Calculated properties

1. gaseous Co(CO)(NO)(OH2), name: aqua(carbonyl)(nitrosyl)cobalt: B2GP-PLYP-D3(BJ)//ωB97X-D3(BJ) (remark: not checked against measurements; an electronic state is unsure; not a one-electron transition, so may not be a spectrum's first strong band) VDE of the anionic complex of weakly interacting fragments 2.05 eV
2. gaseous CCl3Br, name: bromotrichloromethane: ωB97M-V//ωB97X-D3(BJ) (remark: not checked against measurements; spin-contaminated) vertical electron detachment energy of the anion 2.95 eV
3. gaseous OsCl, name: osmium monochloride: r2SCAN-D4//ωB97X-D3(BJ) (remark: not checked against measurements) vertical electron detachment energy of the anion 2.31 eV
4. gaseous ReH3, name: rhenium trihydride: CCSD(T)//ωB97X-D3(BJ) (remark: not checked against measurements; the ion may have a lower form) vertical electron detachment energy of the anion 1.40 eV